First-principles data

compound & symmetry & system & theory & net spin magnetization summed over all Ca sites [electrons] & net spin magnetization summed over all Hf sites [electrons] & net spin magnetization summed over all N sites [electrons] & net spin magnetization summed over all O sites [electrons] \\
\hline
monoclinic HfO$_{2}$ & P2$_{1}$/c & N–Ca defect pair ($\mathrm{N_{O}}$–$\mathrm{Ca_{Hf}}$), charge +2, spin 1/2, on the O site with 3 Hf at a mean 2.08 Å, about C1 symmetry & hybrid DFT (HSE06) & 0.00 & 0.03 & 0.63 & 0.34 \\